RPBE predicts that V segregant at the Σ11 (113)[11̄0] STGB in fcc Cu (0.85 nm² per solute atom) (remark: the same calculation in r2SCAN missed its lab check) has a segregation energy from a substitutional site in bulk Cu (negative if bound) (most stable site) of -0.07 eV.